DFT results

formula & symmetry & case & method & upper cut-off frequency enclosing 50% of the integrated spectral thermal conductivity κ(ω) [1/cm] & upper cut-off frequency enclosing 90% of the integrated spectral thermal conductivity κ(ω) [1/cm] \\
\hline
CsV(SO$_{4}$)$_{2}$ & #147 & temp. 600 K & r²SCAN+U & 89 & 1073 \\